First-principles data

- low-cristobalite SiO2 (101) facet terminated by single silanols at 4.9/nm², surface O atom (bonded to H, and to P of the adsorbate; accepting an H bond from O, donating an H bond to O; 1.4 Å above the adsorbate-free surface's top heavy atom) beside reacted PF5 (split into F4HOP (with OH from the slab, with no bond to the surface) and F (on Si)), surface concentration Γ = 0.61 nm⁻²: r2SCAN ΔSCF on r2SCAN+rVV10 geometries (remark: its lab check passed, but had no case like this; other products may be lower) core-level O 1s binding energy (from the vacuum level of the adsorbate-free surface, calibrated to one measured line) 539.48 eV, core-level O 1s binding-energy shift (relative to the substrate's own line) 1.51 eV, initial-state part of the O 1s shift (relative to the substrate's own line) 0.90 eV, final-state (screening) part of the O 1s shift (relative to the substrate's own line) 0.61 eV